Formula & Symmetry & Theory & Result \\
\hline
ordered ZrTiSb0.5As0.5 & I4mm, No. 107 & r2SCAN meta-GGA & number of 5p electrons per antimony atom in filled states 3.7; antimony 5p band centre (filled states only, Fermi level at zero) -3.92 eV; number of 4s electrons per arsenic atom in filled states 1.5; arsenic 4s band centre (filled states only, Fermi level at zero) -12.04 eV; number of 4p electrons per arsenic atom in filled states 3.8; arsenic 4p band centre (filled states only, Fermi level at zero) -4.18 eV \\
RuSe2 & Pa-3, No. 205 & r2SCAN meta-GGA & number of 4d electrons per ruthenium atom in filled states 7.2; ruthenium 4d band centre (filled states only, valence band top at zero) -1.57 eV; number of 4p electrons per selenium atom in filled states 4.1; selenium 4p band centre (filled states only, valence band top at zero) -3.85 eV \\
Ba3Pd4Bi2As2 & P-3m1, No. 164 & r2SCAN+rVV10 & number of 6p electrons per bismuth atom in filled states 3.6; bismuth 6p band centre (filled states only, Fermi level at zero) -2.86 eV; number of 4s electrons per arsenic atom in filled states 1.7; arsenic 4s band centre (filled states only, Fermi level at zero) -10.36 eV; number of 4p electrons per arsenic atom in filled states 4.3; arsenic 4p band centre (filled states only, Fermi level at zero) -2.31 eV \\
Ba2Pt6GaB & R-3m, No. 166 & r2SCAN meta-GGA & number of 4p electrons per gallium atom in filled states 2.4; gallium 4p band centre (filled states only, Fermi level at zero) -3.30 eV; number of 2p electrons per boron atom in filled states 2.7; boron 2p band centre (filled states only, Fermi level at zero) -4.71 eV \\
MnPd14Ga & P4/mmm, No. 123 & r2SCAN meta-GGA & number of 3d electrons per manganese atom in filled states 5.4; manganese 3d band centre (filled states only, Fermi level at zero) -2.92 eV; number of 4d electrons per palladium atom in filled states 9.3; palladium 4d band centre (filled states only, Fermi level at zero) -2.57 eV; number of 4s electrons per gallium atom in filled states 1.2; gallium 4s band centre (filled states only, Fermi level at zero) -7.00 eV \\
Sr2CaIrO6 & I4/m, No. 87 & r2SCAN meta-GGA & number of 5d electrons per iridium atom in filled states 6.0; iridium 5d band centre (filled states only, valence band top at zero) -5.21 eV; number of 2p electrons per oxygen atom in filled states 5.1; oxygen 2p band centre (filled states only, valence band top at zero) -2.71 eV \\
CuC6O4N8H4 & P-1, No. 2 & r2SCAN+rVV10 & number of 3d electrons per copper atom in filled states 9.2; copper 3d band centre (filled states only, valence band top at zero) -2.16 eV; number of 2p electrons per carbon atom in filled states 2.3; carbon 2p band centre (filled states only, valence band top at zero) -5.07 eV; number of 2p electrons per oxygen atom in filled states 4.4; oxygen 2p band centre (filled states only, valence band top at zero) -3.30 eV \\
MgMnTe2 & R3m, No. 160 & r2SCAN+rVV10 & number of 3d electrons per manganese atom in filled states 5.4; manganese 3d band centre (filled states only, valence band top at zero) -2.83 eV; number of 5s electrons per tellurium atom in filled states 1.8; tellurium 5s band centre (filled states only, valence band top at zero) -10.41 eV; number of 5p electrons per tellurium atom in filled states 5.2; tellurium 5p band centre (filled states only, valence band top at zero) -1.94 eV \\
Y3O2(SeO3)2Cl & Pnma, No. 62 & r2SCAN meta-GGA & number of 4d electrons per yttrium atom in filled states 1.2; yttrium 4d band centre (filled states only, valence band top at zero) -2.51 eV; number of 4p electrons per selenium atom in filled states 2.1; selenium 4p band centre (filled states only, valence band top at zero) -4.79 eV; number of 3p electrons per chlorine atom in filled states 5.5; chlorine 3p band centre (filled states only, valence band top at zero) -1.73 eV \\
HfPd2Au4 & C2/m, No. 12 & r2SCAN meta-GGA & number of 5d electrons per hafnium atom in filled states 2.9; hafnium 5d band centre (filled states only, Fermi level at zero) -4.16 eV; number of 4d electrons per palladium atom in filled states 9.3; palladium 4d band centre (filled states only, Fermi level at zero) -3.46 eV; number of 5d electrons per gold atom in filled states 9.6; gold 5d band centre (filled states only, Fermi level at zero) -5.15 eV \\
PdCu4Al5 & P4/mmm, No. 123 & r2SCAN meta-GGA & number of 4d electrons per palladium atom in filled states 9.4; palladium 4d band centre (filled states only, Fermi level at zero) -4.53 eV; number of 3d electrons per copper atom in filled states 9.7; copper 3d band centre (filled states only, Fermi level at zero) -4.45 eV; number of 3p electrons per aluminum atom in filled states 2.5; aluminum 3p band centre (filled states only, Fermi level at zero) -4.76 eV \\
La4Cd2TlIn & R-3m, No. 166 & r2SCAN meta-GGA & number of 5d electrons per lanthanum atom in filled states 2.3; lanthanum 5d band centre (filled states only, Fermi level at zero) -1.56 eV; number of 4f electrons per lanthanum atom in filled states 0.1; lanthanum 4f band centre (filled states only, Fermi level at zero) -0.96 eV; number of 4d electrons per cadmium atom in filled states 9.9; cadmium 4d band centre (filled states only, Fermi level at zero) -9.04 eV \\
FeRuS2 & P-4m2, No. 115 & r2SCAN+rVV10 & number of 3d electrons per iron atom in filled states 6.7; iron 3d band centre (filled states only, Fermi level at zero) -2.93 eV; number of 4d electrons per ruthenium atom in filled states 7.2; ruthenium 4d band centre (filled states only, Fermi level at zero) -3.34 eV; number of 3p electrons per sulfur atom in filled states 4.3; sulfur 3p band centre (filled states only, Fermi level at zero) -5.41 eV \\
HfV2Ga4 & I4/mmm, No. 139 & r2SCAN meta-GGA & number of 4p electrons per gallium atom in filled states 2.3; gallium 4p band centre (filled states only, Fermi level at zero) -3.92 eV \\
Ti6VIn & R-3m, No. 166 & r2SCAN meta-GGA & number of 5p electrons per indium atom in filled states 3.0; indium 5p band centre (filled states only, Fermi level at zero) -2.43 eV \\
Zr6Rh2N & C2/m, No. 12 & r2SCAN meta-GGA & number of 4d electrons per zirconium atom in filled states 2.9; zirconium 4d band centre (filled states only, Fermi level at zero) -1.92 eV; number of 4d electrons per rhodium atom in filled states 8.2; rhodium 4d band centre (filled states only, Fermi level at zero) -3.16 eV; number of 2p electrons per nitrogen atom in filled states 4.1; nitrogen 2p band centre (filled states only, Fermi level at zero) -4.85 eV \\
K2MgSiSe4 & I-42m, No. 121 & r2SCAN+rVV10 & number of 3p electrons per potassium atom in filled states 6.0; potassium 3p band centre (filled states only, valence band top at zero) -13.23 eV; number of 3p electrons per silicon atom in filled states 2.3; number of 4p electrons per selenium atom in filled states 4.9; selenium 4p band centre (filled states only, valence band top at zero) -1.57 eV \\
ZrSi & Pnma, No. 62 & r2SCAN meta-GGA & number of 4d electrons per zirconium atom in filled states 3.3; zirconium 4d band centre (filled states only, Fermi level at zero) -2.39 eV; number of 3p electrons per silicon atom in filled states 2.9; silicon 3p band centre (filled states only, Fermi level at zero) -3.83 eV \\
AgAu2In2 & P4/mbm, No. 127 & r2SCAN meta-GGA & number of 4d electrons per silver atom in filled states 9.9; silver 4d band centre (filled states only, Fermi level at zero) -4.68 eV; number of 5d electrons per gold atom in filled states 9.6; gold 5d band centre (filled states only, Fermi level at zero) -5.10 eV; number of 5s electrons per indium atom in filled states 1.4; indium 5s band centre (filled states only, Fermi level at zero) -5.53 eV \\
Co5ZnGe3 & P63/mcm, No. 193 & r2SCAN meta-GGA & number of 3d electrons per cobalt atom in filled states 8.0; cobalt 3d band centre (filled states only, Fermi level at zero) -2.15 eV; number of 3d electrons per zinc atom in filled states 9.9; zinc 3d band centre (filled states only, Fermi level at zero) -8.21 eV; number of 4s electrons per germanium atom in filled states 1.4; germanium 4s band centre (filled states only, Fermi level at zero) -10.02 eV \\
Sc2PdZn6 & C2/m & r2SCAN meta-GGA & number of 3d electrons per scandium atom in filled states 2.1; scandium 3d band centre (filled states only, Fermi level at zero) -1.74 eV; number of 4d electrons per palladium atom in filled states 9.5; palladium 4d band centre (filled states only, Fermi level at zero) -3.52 eV; number of 3d electrons per zinc atom in filled states 10; zinc 3d band centre (filled states only, Fermi level at zero) -7.59 eV \\
CaRh2Zn2 & P4/mbm, No. 127 & r2SCAN meta-GGA & number of 4d electrons per rhodium atom in filled states 8.9; rhodium 4d band centre (filled states only, Fermi level at zero) -1.74 eV; number of 3d electrons per zinc atom in filled states 10; zinc 3d band centre (filled states only, Fermi level at zero) -6.88 eV \\
Pd3PtIn2 & Cmmm, No. 65 & r2SCAN meta-GGA & number of 4d electrons per palladium atom in filled states 9.3; palladium 4d band centre (filled states only, Fermi level at zero) -2.96 eV; number of 5d electrons per platinum atom in filled states 9.1; platinum 5d band centre (filled states only, Fermi level at zero) -2.78 eV; number of 5s electrons per indium atom in filled states 1.1; indium 5s band centre (filled states only, Fermi level at zero) -6.40 eV \\
NaTlSiO4 & Pnma, No. 62 & r2SCAN meta-GGA & number of 2p electrons per oxygen atom in filled states 5.1; oxygen 2p band centre (filled states only, valence band top at zero) -2.18 eV \\
MgPd7As2 & I4/mmm, No. 139 & r2SCAN meta-GGA & number of 4d electrons per palladium atom in filled states 9.3; palladium 4d band centre (filled states only, Fermi level at zero) -3.08 eV; number of 4s electrons per arsenic atom in filled states 1.6; arsenic 4s band centre (filled states only, Fermi level at zero) -12.24 eV; number of 4p electrons per arsenic atom in filled states 3.5; arsenic 4p band centre (filled states only, Fermi level at zero) -4.96 eV \\
Ba2NbMoN5 & Cmc21 & r2SCAN meta-GGA & number of 2p electrons per nitrogen atom in filled states 4.2; nitrogen 2p band centre (filled states only, valence band top at zero) -2.11 eV \\
Ni3Au2In2 & R-3m, No. 166 & r2SCAN meta-GGA & number of 3d electrons per nickel atom in filled states 9.0; nickel 3d band centre (filled states only, Fermi level at zero) -1.46 eV; number of 5d electrons per gold atom in filled states 9.7; gold 5d band centre (filled states only, Fermi level at zero) -4.68 eV; number of 5s electrons per indium atom in filled states 1.3; indium 5s band centre (filled states only, Fermi level at zero) -6.36 eV \\
Rh2Ir3Pt2 & Cmmm, No. 65 & r2SCAN meta-GGA & number of 4d electrons per rhodium atom in filled states 8.2; rhodium 4d band centre (filled states only, Fermi level at zero) -3.11 eV; number of 5d electrons per iridium atom in filled states 7.8; iridium 5d band centre (filled states only, Fermi level at zero) -3.98 eV; number of 5d electrons per platinum atom in filled states 8.9; platinum 5d band centre (filled states only, Fermi level at zero) -3.60 eV \\
Pd2Au5Al & Pbam, No. 55 & r2SCAN meta-GGA & number of 4d electrons per palladium atom in filled states 9.4; palladium 4d band centre (filled states only, Fermi level at zero) -2.85 eV; number of 5d electrons per gold atom in filled states 9.7; gold 5d band centre (filled states only, Fermi level at zero) -4.49 eV; number of 3p electrons per aluminum atom in filled states 2.2; aluminum 3p band centre (filled states only, Fermi level at zero) -4.47 eV \\
C7H7NO3S & P-1, No. 2 & r2SCAN+rVV10 & number of 2p electrons per carbon atom in filled states 2.9; carbon 2p band centre (filled states only, valence band top at zero) -5.00 eV; number of 1s electrons per hydrogen atom in filled states 0.7; hydrogen 1s band centre (filled states only, valence band top at zero) -5.84 eV; number of 2p electrons per oxygen atom in filled states 4.5; oxygen 2p band centre (filled states only, valence band top at zero) -3.47 eV \\
KSiBO4 & P31c, No. 159 & r2SCAN meta-GGA & number of 2p electrons per oxygen atom in filled states 5.1; oxygen 2p band centre (filled states only, valence band top at zero) -3.04 eV \\
BaIr2B2 & I4/mmm, No. 139 & r2SCAN meta-GGA & number of 5p electrons per barium atom in filled states 6.0; barium 5p band centre (filled states only, Fermi level at zero) -13.75 eV; number of 5d electrons per iridium atom in filled states 7.9; iridium 5d band centre (filled states only, Fermi level at zero) -3.85 eV; number of 2p electrons per boron atom in filled states 2.6; boron 2p band centre (filled states only, Fermi level at zero) -4.24 eV \\